Sc$_{5}$Rh$_{4}$Pd (P4/mmm) by PBEsol -> atomic volume 16.4 Å3/atom
Pt$_{4}$Cu$_{3}$Al (I4/mmm), -2% (001) biaxial strain by MACE-MPA-0 (machine-learned potential) -> atomic volume 13.8 Å3/atom
Ba2CaAu (Pmmn), -1.6% biaxial strain in the (100) plane by PET-OMAD-S (machine-learned potential) -> atomic volume 41.5 Å3/atom
ZrCo$_{5}$ (P6/mmm) by EAM (force field) -> atomic volume 12.9 Å3/atom